When the etch step (*Ge)2(*GeH)Ge(SH) + HF(g) → (*Ge)(*GeH)GeF(SH) + *GeH (HF breaking the Ge-Ge back bond) on Ge(100)-(2×1), with one SH and one H on each dimer, and every SH on the same side of the row (at a site where one Ge atom starts bonded to S at 2.26, Ge at 2.45, Ge at 2.46, Ge at 2.50 Å, 1.28 nm² cell) is calculated with r2SCAN+rVV10 (remark: not checked against measurements), the binding energy of the reactant on the surface before reaction (negative if bound) is -0.53 eV, the reaction energy relative to the separated reactants is 0.37 eV and the reaction energy relative to the separated reactants, at the most favorable site found is 0.13 eV.

We ran r2SCAN+rVV10 on a C atom (bonded to 3 H and C; one of 3 alike) of intact adsorbed dicobalt hexacarbonyl tert-butylacetylene on ZrO₂(1̄11) (monoclinic, clean surface) (coverage = 0.75/nm2) (remark: at best metastable, as a reacted form is lower) and found that its C–H bond length is 1.09 Å, its d(C–C) is 1.54 Å and its vertical position with respect to the top non-H surface atom prior to adsorption is 5.1 Å.

When the surface step Ti(CH₃)Cl₃* + H* → TiCl₃* + CH₄* on the Si/Ti-terminated (0001) face of Ti₅Si₃ is calculated with optB88-vdW//rev-vdW-DF2 (remark: this method puts whole depositions too far uphill; the program warned about an electronic state), the ΔE_rxn (species adsorbed separately) is -0.09 eV.

We ran transition-state theory on ωB97M-V//r2SCAN+rVV10 on the etch step *Ga + *OH + HBr(g) → *Ga-Br + H2O(g) (HBr turning OH into H2O) on GaN(0001) with 75% of the surface Ga atoms terminated by OH and 25% by H₂O (cell area 1.05 nm²) (remark: not checked against measurements; a higher saddle may lie on the way; other bonds change too; the polar slab has an unscreened field; the saddle covers only a later part of the step; the saddle may be that of another motion; the surface is metastable, as it has a lower form) and found that its log10 of the rate per empty site in s⁻¹ for gas-phase reactant at 1 Torr crossing the barrier at 250 °C is 4.7, its log10 of the rate per empty site in s⁻¹ for gas-phase reactant at 1 Torr crossing the barrier at 600 °C is 3.3, its log10 of the rate constant in reciprocal seconds for surmounting the barrier from the start of the path, at 25 °C is 8.9, its log10 of the rate constant in reciprocal seconds for surmounting the barrier from the start of the path, at 250 °C is 10.3 and its log10 of the rate constant in reciprocal seconds for surmounting the barrier from the start of the path, at 600 °C is 11.0.